Computed values

At the ωB97M-V//ωB97X-D3(BJ) level, gaseous Ru(MeCp)(NH2)⁺ (cation of: amido(methylcyclopentadienyl)ruthenium) shows a ground-state spin multiplicity of 2.
At the RPBE//rev-vdW-DF2 level, Mo–O bond scission in MoO* to give Mo* and O* on C-modified Mo(110) (7.1 C adatoms per nm²) (1.12 nm² cell) (remark: this method puts whole depositions too far uphill; the surface itself rearranges; the layer rearranges into a higher form than its reference, and a lower one may exist; the layer rearranges into a lower form than its reference; the layer has a lower arrangement that the search missed; the search may have missed a lower arrangement of the layer; may include a further rebuilding of the surface) shows a reaction energy (each species adsorbed separately) of -0.09 eV.
At the r2SCAN+rVV10 level, a full inhibitor layer of butanoic acid (bound by nPrCOOH → C4H7O2* + ½ H2) on clean (100) surface of TiN (1.78 nm² cell, 5.6 molecules per nm²) (remark: this method missed its lab check on layers' densities and losses; its electronic state is in doubt) shows a mean reaction energy per molecule of -2.63 eV and a reaction energy of putting back the most weakly held molecule of -2.23 eV.
At the PBEsol on HSE06 geometries level, a C interstitial defect in zinc-blende Si0.5Ge0.5 (an ordered alloy, charge -1, spin 1/2, about Cs symmetry, nucleus: Si with 1 C at 1.78 Å and 3 Ge at 2.37 to 2.49 Å, 3.07 Å from the atom with the most spin) (remark: the isotropic part lacks core polarization) shows an isotropic ²⁹Si hyperfine coupling a of -68.4 MHz and an axial ²⁹Si hyperfine coupling b (A∥ = a + 2b) of -0.89 MHz.